{"compound": "K4CaPu3O8", "space_group": "R-3m", "method": "r2SCAN", "energy of formation [eV/atom]": -2.74}
{"compound": "KV(HPO3)2", "space_group": "No. 36", "method": "r2SCAN+U", "shear modulus [GPa]": 29.5, "Young's modulus [GPa]": 75.2, "Poisson ratio": 0.27, "density [g/cm³]": 2.75, "hydrostatic bulk modulus [GPa]": 42.1, "universal anisotropy index": 3.2}